Computed values

DFT (PBEsol) run on Ta2NbW6Al3 in Immm, orthorhombic finished: bulk modulus K = 229 GPa
r2SCAN+rVV10 run on Ti2Ir3Rh3 in P-6m2, hexagonal, Mn_Ti (site 2 of 2), site fraction 1/6 finished: substitution energy E_sub = 1.86 eV
DFT (PBEsol) run on Ti3TaRu4 (110) in P4/mmm, tetragonal, 6.5 Å thick layer finished: electronic density of states near the Fermi level (within about 0.2 eV) = 0.784 states/eV per atom
DFT (PBEsol) run on ZnAl2Se3Te in P1, Cu substituting for Zn, 1 in 5 finished: substitution energy E_sub = 1.47 eV
r2SCAN+rVV10 run on MgMo4Ir5 in P4/mmm, (110) surface, 7.8 Å film finished: specific surface energy = 3.44 J/m^2
PBEsol+DMFT run on ScVAu4 in P4/mmm, tetragonal finished: largest persistent d-electron local moment in the paramagnet = 2.352 Bohr magnetons, max. instantaneous d moment = 2.844 Bohr magnetons
r2SCAN meta-GGA run on CsCo2P2 in I4/mmm, (101) surface, 14.1 Å film finished: total magnetic moment per atom = 0.10 μ_B/atom
rMS-RPBEl run on MnCo2Al in Fm-3m, cubic, Cd_Al, site fraction 1/8 finished: electronic density of states near the Fermi level (within about 0.4 eV) = 0.764 states/eV per atom, near-E_F spin polarization = 36.37 %, total magnetic moment per cell = 32.77 Bohr magnetons, largest local spin magnetic moment μ_spin = 2.904 Bohr magnetons